Calculated properties

We ran PET-MAD-S 1.6+D3(BJ) (machine-learned potential) on Al3NAs2 (I-4m2, no. 119) (under biaxial strain of +1.5% in the (001) plane) and found that its E_strain is 3.543 meV per atom and its mean in-plane normal stress in the tension-positive convention is 2.116 GPa.

We ran r2SCAN on TaRuAs (F-43m) (+3% biaxial strain in the (111) plane) and found that its E_strain is 30.31 meV per atom and its mean in-plane normal stress in the tension-positive convention is 9.031 GPa.

When ordered Mg0.5Zn0.5O (P-6m2, no. 187) (ε_[1-100] = +0.8%, uniaxial) is calculated with LDA, the E_strain is 0.198 meV per atom and the stress along the uniaxial loading direction (positive for tension) is 0.708 GPa.

When CaAl2O4 (monocalcium aluminate) (P21/m, no. 11) (under uniaxial strain of +2.4% in the [100] direction, other dimensions fixed) is calculated with PBEsol, the E_strain is 7.321 meV per atom and the stress along the uniaxial loading direction (positive for tension) is 9.269 GPa.

We ran MACE-MPA-0 (machine-learned potential) on Ag2P2O7 (C2/m, no. 12) ([001], [010] shear strain component = +2.25%) and found that its E_strain is 0.631 meV per atom and its τ is 0.654 GPa.

When InLaF6 (Fm-3m, no. 225) (under biaxial strain of +2% in the (001) plane) is calculated with WC, the E_strain is 9.841 meV per atom and the mean in-plane normal stress in the tension-positive convention is 3.577 GPa.

We ran r2SCAN on C (Fd-3m) (+2.4% biaxial strain in the (110) plane) and found that its E_strain is 23.96 meV per atom and its mean in-plane normal stress in the tension-positive convention is 27.49 GPa.

We ran vdW-DF-cx on ordered Sc0.25In0.5Al0.25N (R-3m, no. 166) (under biaxial strain of +3.6% in the (0001) plane) and found that its E_strain is 37.97 meV per atom and its mean in-plane normal stress in the tension-positive convention is 13.84 GPa.

When GaAgFr2F6 (Fm-3m, no. 225) (under biaxial strain of -0.75% in the (111) plane) is calculated with PBEsol, the E_strain is 0.420 meV per atom and the mean in-plane normal stress in the tension-positive convention is -0.524 GPa.

When chalcopyrite zinc germanium phosphide (I-42d, no. 122) (under biaxial strain of +0.5% in the (110) plane) is calculated with LDA, the E_strain is 0.583 meV per atom and the mean in-plane normal stress in the tension-positive convention is 0.961 GPa.

We ran SevenNet-0 (machine-learned potential) on ZnCd2Te3 (P3m1, no. 156) (under biaxial strain of -0.5% in the (0001) plane) and found that its E_strain is 0.297 meV per atom and its mean in-plane normal stress in the tension-positive convention is -0.275 GPa.

When Na3TeF (Pm-3m, no. 221) (under biaxial strain of -0.8% in the (001) plane) is calculated with mBEEF, the E_strain is 0.805 meV per atom and the mean in-plane normal stress in the tension-positive convention is -0.734 GPa.

When spinel magnesium orthogermanate (under biaxial strain of -2% in the (001) plane) is calculated with r2SCAN, the E_strain is 8.416 meV per atom and the mean in-plane normal stress in the tension-positive convention is -6.941 GPa.

We ran HSE06 on Co2ZnSn (Fm-3m) (+0.8% biaxial strain in the (110) plane) (remark: doubtful) and found that its E_strain is 0.971 meV per atom and its mean in-plane normal stress in the tension-positive convention is 1.202 GPa.

When ordered Cs2CaTe1.5S0.5 (Cm, no. 8) ([001], [010] shear strain component = +1.5%) is calculated with PBEsol, the E_strain is -0.064 meV per atom and the τ is 0.014 GPa.

We ran BEEF-vdW on ScAlN2 (R3m) (+3% biaxial strain in the (0001) plane) and found that its E_strain is 20.98 meV per atom and its mean in-plane normal stress in the tension-positive convention is 8.513 GPa.